Simulation summary

Formula & Symmetry & System & experiment & Functional & Remark & Bulk modulus [GPa] \\
\hline
Al$_{3}$Ga$_{2}$P$_{8}$Sc$_{3}$ & Cmm2 & - & - & PET-OMAD-S (machine-learned potential) & - & 75 \\
ordered Zn$_{0.5}$Hg$_{0.5}$Se & P$\bar{4}$m2 & - & - & PBEsol+D3(BJ) & - & 75 \\
AgMnTe$_{2}$ & R3m & - & - & SevenNet-l3i5 (machine-learned potential) & not the ground state & 48 \\
F$_{6}$GaY & Fm$\bar{3}$m & - & - & DFT (LDA) & - & 106 \\
As$_{2}$Mg$_{2}$Zn & Ibam & - & - & PET-OMat-S (machine-learned potential) & - & 56 \\
AsCHf$_{2}$ & P6$_{3}$/mmc & - & - & hybrid DFT (HSE06) & - & 183 \\
Cd2Zn4S5Se & P3m1 & - & - & PET-OMat-S (machine-learned potential) & - & 59 \\
CuLa$_{2}$OsSi$_{4}$ & Amm2 & - & - & SevenNet-0 (machine-learned potential) & - & 102 \\
Cs2NbVS4 & P-6m2 & - & - & DFT-PBEsol & - & 74 \\
AlCu$_{2}$Pt & P4/mmm & - & - & DFT (r2SCAN) & - & 182 \\
Co$_{2}$Ga$_{4}$IrPd & C2/m & C2/m configuration & - & SevenNet-0 (machine-learned potential) & - & 148 \\
IrMo$_{3}$V$_{4}$ & P4/mmm & - & - & SevenNet-0 (machine-learned potential) & - & 256 \\
wurtzite HgS & - & - & HgS (α (cinnabar), P3121): bulk modulus = 19.4 GPa (298 K) & DFT-PBEsol & - & 60 \\
CdMg$_{5}$Te$_{6}$ & P3m1 & - & - & DFT-PBEsol & - & 37 \\
Cu2CdSe4 & I41/a & - & - & SevenNet-l3i5 (machine-learned potential) & doubtful: it relaxed to a cell whose proportions differ from the given one's by over 8% & 45 \\
SbSi & R3m & - & - & DFT (LDA) & - & 34 \\
Ag$_{2}$AlAuSc$_{4}$ & R$\bar{3}$m & - & - & hybrid DFT (HSE06) & - & 91 \\
Ti3GaC & Pm-3m & - & - & hybrid DFT (HSE06) & - & 173 \\
ordered Zr$_{0.75}$Ti$_{0.25}$Sb & P3m1 & - & - & DFT-PBEsol & - & 101 \\
Sr2Au2TiSe5 & C2/m & - & - & SevenNet-l3i5 (machine-learned potential) & - & 53 \\
PdTl2F5 & P4/mmm & - & - & SevenNet-l3i5 (machine-learned potential) & - & 21 \\
Rh$_{2}$V & I4/mmm & - & - & MACE-MPA-0 (machine-learned potential) & - & 214 \\
GaHgSbSe & R3m & same cell size and shape as HgGaSbTe & - & DFT (r2SCAN) & - & 30 \\
GaS$_{3}$Sb & R3m & - & - & PET-OMAD-S+D3(BJ) (machine-learned potential) & - & 57 \\